First-principles data

Compound, Case, Method, Remark, Result
α-cristobalite SiO2(101) pre-covered with 4.9 F/nm² and then loaded with 4.9 HF/nm², "recoil ejection of HF from the surface, kick along the outward normal to the group HF as a whole, which has no covalent bonds to the surface and whose F lies 1.21 Å below the highest atom, 1.63 nm² cell at 0 K, one trajectory after a recoil of 1.106 eV", r2SCAN molecular dynamics, "may be off, as the trajectory didn't conserve energy well", potential energy change ΔV at 16.3 fs along the trajectory 0.04 eV; potential energy change ΔV at 32.8 fs along the trajectory 0.14 eV; potential energy change ΔV at 49.3 fs along the trajectory 0.29 eV; potential energy change ΔV at 68.8 fs along the trajectory 0.47 eV; potential energy change ΔV at 92.8 fs along the trajectory 0.63 eV; potential energy change ΔV at 119.8 fs along the trajectory 0.74 eV
"clean Si(100) (p(2×2), buckled dimers)", "one impact of a neutral 25 eV Ar atom, incident at 75° from the normal, on a line that passes 0.90 Å from Si at the top and 1.96 Å from Si 0.7 Å below the top, slab at 0 K, depths below the host's highest atom, negative above it", r2SCAN molecular dynamics, "one trajectory, not a mean", potential energy change ΔV at 36.9 fs along the trajectory 0.22 eV; potential energy change ΔV at 42.9 fs along the trajectory 0.15 eV; potential energy change ΔV at 66.8 fs along the trajectory 0.61 eV; potential energy change ΔV at 86.7 fs along the trajectory 4.54 eV; potential energy change ΔV at 92.1 fs along the trajectory 3.59 eV; potential energy change ΔV at 125.5 fs along the trajectory 1.85 eV
bare W(110) surface, "one impact of a neutral 75 eV Ar atom, incident along the normal, aimed at a point 0.1 Å from the highest W atom, on a line that passes 0.10 Å from W at the top and 1.48 Å from W 2.1 Å below the top, slab at 0 K, depths below the host's highest atom, negative above it", r2SCAN molecular dynamics, "one trajectory, not a mean", potential energy change ΔV at 0.7 fs along the trajectory -0.03 eV; potential energy change ΔV at 4.1 fs along the trajectory -0.03 eV; potential energy change ΔV at 7.5 fs along the trajectory 0.09 eV; potential energy change ΔV at 10.9 fs along the trajectory 0.95 eV; potential energy change ΔV at 14.4 fs along the trajectory 11.31 eV; potential energy change ΔV at 18.5 fs along the trajectory 62.87 eV
amorphous HfO2 (6.7 OH per nm²) after substitution of Br for OH at 3.3 per nm², "recoil ejection of Hf from the surface, kick along the outward normal to the Hf atom, which has 5 Hf-O and 2 Hf-Br bonds to the surface and lies 3.55 Å below the highest atom, 1.19 nm² cell at 0 K, one trajectory after a recoil of 22.43 eV", r2SCAN molecular dynamics, "may be off, as the trajectory didn't conserve energy well; a learned potential made the glass", potential energy change ΔV at 98.22 fs along the trajectory 13.29 eV; potential energy change ΔV at 122.08 fs along the trajectory 12.35 eV; potential energy change ΔV at 154.51 fs along the trajectory 14.37 eV; potential energy change ΔV at 201.05 fs along the trajectory 14.25 eV; potential energy change ΔV at 253.46 fs along the trajectory 14.79 eV; potential energy change ΔV at 296.09 fs along the trajectory 15.01 eV
GaN(0001) fully capped at the top Ga atoms by NH2 (three in four) and NH3 (one in four), "recoil ejection of NH3 from the surface, kick along the outward normal to the group NH3 as a whole, which has 1 N-Ga bond to the surface and whose N lies 0.55 Å below the highest atom, 1.05 nm² cell at 0 K, one trajectory after a recoil of 2.521 eV", r2SCAN molecular dynamics, "may be off, as the trajectory didn't conserve energy well", potential energy change ΔV at 134.8 fs along the trajectory 2.06 eV